Simulation summary

wurtzite aluminum nitride, point defect Na_Al, charge -2 by r²SCAN => off-centre shift of sodium relative to the lattice site 0.02 Å